Calculated properties

[GGA-PBE] SnMoS4, two-dimensional (2D) nanosheet, biaxially strained in plane by +2%: average nearest-neighbour interatomic distance = 2.465 Å, vertical distance between the top and bottom atoms = 3.129 Å, minimum distance from Mo to its nearest neighbors = 2.401 Å, longest Mo bond length in the first coordination shell = 2.452 Å